First-principles data

## hydrogen interstitial (H_i) in a-In-Ga-Zn-O with In:Ga:Zn = 2:2:1, site-averaged (3 sites), 1 In around each site
DFT-HSE06 results
remark: a learned potential made the glass; not checked against measurements; in r2SCAN it would probably ionise first at some sites
ΔE‡ of the lowest-barrier H hop among metals, defect charge -1: 0.69 eV

## monoclinic HfO2 (P21/c), in-plane lattice fixed to the polar phase's (011) plane at -2% biaxial strain, most stable orientation of this phase
HSE06 on r2SCAN+rVV10 geometries results
remark: not checked against measurements
computed energy gap: 5.92 eV

## amorphous Si3N4 surface with 4.3 NH2 nm⁻² and 4.3 NH nm⁻², reaction Mo(CO)6 → MoC6O6(NH2)* (in which the surface's Si-N bond parts, with what it took from the surface in brackets) at a full inhibitor layer of CF3COOH (bound by CF3COOH + NH2* → C2O2F3* + NH3; 3.4 per nm²), less one molecule per cell,, cell footprint 1.16 nm², gas pressure set to 10 Pa
transition-state theory on HSE06-D3(BJ)//r2SCAN+rVV10 results
remark: not checked against measurements; its edge-sharing tetrahedra may be unusually reactive; one patch of a glass that a learned potential made; the slab has a lower form; with estimated vibrations
log10 of the site-normalised net rate (s⁻¹) at 150 °C, parallel reactions not considered: -20.5
log10 of the site-normalised net rate (s⁻¹) at 250 °C, parallel reactions not considered: -16.7
log10 of the site-normalised net rate (s⁻¹) at 350 °C, parallel reactions not considered: -14.0

## methylated amorphous SiO2 (a model of SiOCH), with 2.8 Si-CH3 and 1.4 OH per nm², reaction O-H* + RuCpEt(CO)2 → O-Ru(C5H5)(CO)2* + C2H6 (RuCpEt(CO)2 = dicarbonyl(cyclopentadienyl)(ethyl)ruthenium) at a full inhibitor layer of (dimethylamino)trimethylsilane (bound by SiMe3(NMe2) + H* → SiC3H9* + C2H7N; 0.7 per nm²), 1.45 nm² cell, gas at 10 Pa
transition-state theory on optB88-vdW//r2SCAN+rVV10 results
remark: not checked against measurements; a higher saddle may lie on the way; an unconfirmed saddle; one patch of a glass that a learned potential made; the slab may have a lower form; with estimated vibrations
log10 of the site-normalised net rate (s⁻¹) at 150 °C, parallel reactions not considered: -24.3
log10 of the site-normalised net rate (s⁻¹) at 250 °C, parallel reactions not considered: -19.9
log10 of the site-normalised net rate (s⁻¹) at 350 °C, parallel reactions not considered: -16.9

## pseudomorphic Ni on Os(0001)
RPBE results
remark: the same calculation in r2SCAN+rVV10 missed its lab check on wetting
ΔEf (ML 1) per atom vs. unstrained bulk metal, negative for wetting: -0.19 eV
formation energy per atom of monolayer 2 relative to the unstrained bulk metal: 0.18 eV
formation energy per atom of monolayer 3 relative to the unstrained bulk metal: 0.19 eV
Δγ = (EML/sub − E_sub − N E_bulk)/A: -0.46 J/m^2
binding energy per atom of the first monolayer relative to free atoms (positive = bound): 4.32 eV
first-monolayer subsurface energy relative to the surface overlayer, per atom (negative if burial is favoured): 0.67 eV

## gaseous SnCl(OEt)⁺, doublet, cation of: chloro(ethoxo)tin
ωB97X-D3(BJ) results
tin–chlorine distance: 2.296 angstrom
tin–oxygen distance: 2.263 angstrom
bond angle ∠(Cl–Sn–O): 89 degrees

## Ag (silver) (Fm-3m), Cu-In pair (Cu on Ag's site and In on Ag's site), separated by 2.87 Å, their lattice sites by 2.90 Å, 4 host atoms adjacent to both, 108-site supercell
RPBE on rescaled r2SCAN geometries results
remark: the same calculation in r2SCAN missed its lab check on indium's pairs in Cu and Ag
binding energy of the complex (positive if association is favoured): 0.021 eV

## WO2F(ads) on W(110)
r2SCAN+rVV10//rev-vdW-DF2 results
remark: the same calculation in rev-vdW-DF2 missed its lab check on binding energies
adsorption free energy in the harmonic approximation at 200 °C and 10 Pa: -4.21 eV
adsorption free energy in the harmonic approximation at 300 °C and 10 Pa: -3.91 eV
adsorption free energy in the harmonic approximation at 400 °C and 10 Pa: -3.62 eV

## a-InZnO (In:Zn = 1:1), In atom (bonded to 5 O and 1 H; to 6 O without the defect; 2.02 Å from the defect) at an O vacancy holding two H (charge 0; as two H on metals; the missing O was bonded to 3 In and 1 Zn; nearest metals Zn at 1.9 Å, In at 2.1 Å, In at 2.2 Å, In at 2.7 Å and Zn at 3.2 Å)
DFT-r2SCAN results
remark: not checked against measurements; a learned potential made the glass; with the core hole its sign may differ
In 1s binding energy shift without final-state effects, relative to the In average in the defect-free film: 0.16 eV
initial-state In 1s core-level binding energy shift relative to the same atom in the defect-free structure: 0.12 eV

## aqueous cleavage of the Si-Si bond of Si(SiH3)(PH2)(OH)-SiH3 (a cluster model of silicon with phosphorus) by water, +3 explicit H2O, pure H2O, associative
ωB97M-V/SMD//B3LYP-D4 results
remark: this method missed its lab check
ΔG‡(25 °C, largest rise from reactants or any earlier minimum): 108.9 kJ/mol
log10(k_Eyring/s⁻¹) per bond at 25 °C in pure water: -6.3

## O vacancy near the interface of a-HfO2 on ML MoS2, layer: amorphous HfO2, distance from interface 1: 5.2 Å, bonded atoms: 4 Hf
TASK results
remark: one site in one model; one charge is only metastable; the same calculation in HSE06 missed its lab check
energy separation from the monolayer MoS2 VBM up to the (+1/0) transition level: 2.64 eV

## the third transition state in the aqueous cleavage of the Si-Ge bond of SiH2(GeH3)-GeH3 (a cluster model of SiGe) by F⁻ with NH4⁺, 3 further explicit waters, etchant at 1 mol/L, its parts already together, direct path with no adduct; at this point: H transfer
ωB97M-V/SMD//B3LYP-D4 results
IAO partial charge of the central Si: 0.91 e
IAO partial charge of the leaving germanium atom: -0.16 e